Computed values

rhombohedral FeIr2Zn [R-3m, rhombohedral], moments at tetrahedral angles
functional: DFT-HSE06
maximum local spin moment: 3.435 Bohr magnetons